PtSc₆Se₂ [P6̄2m, no. 189], neutral Sc-site vacancy (VSc) (11-fold site), 27-atom cell, from the pure elements; HSE06 (remark: doubtful: it includes the strain energy of another functional's geometry); formation energy 0.8 eV
InNi₂Pu₂ [P4/mbm, no. 127]; PBEsol (remark: not the ground state); density of states within about 0.4 eV of the Fermi level 2.732 states/eV per atom; spin polarisation near the Fermi level 77.95 %; largest spin moment on one atom 4.642 μB
AgIn₂Sc₃ [P4/mmm, no. 123], (110) slab, 4.7 Å film; LDA (remark: doubtful: it includes the strain energy of another functional's geometry); surface energy 1.4 J/m²
ordered In₀.₅Al₂.₅N₂P [Cm, no. 8], substitutional Ge on the Al site (GeAl) (site 3 of 5), 1 in 15; BEEF-vdW; density of states within about 0.4 eV of the Fermi level 0.062 states/eV per atom
IrRu₂Sc₃ [P4/mmm, no. 123]; PET-OMAD-S (machine-learned potential); formation energy -0.7 eV per atom
Sr2Sb2Te [I4/mmm], (101) surface, 12.5 Å film; r2SCAN+SOC; ionization energy 2.6 eV
B2 CoSc, (110) slab, 10.9 Å film; r²SCAN; mean distance to the nearest neighbour 2.669 Å; distance between the film's outermost nuclei 8.853 Å; shortest distance between two atoms 2.632 Å
AlHf₉In₂ [P4/mmm, no. 123], neutral Al on the In site (AlIn), 24-atom cell, from the pure elements; PBEsol; formation energy -0.2 eV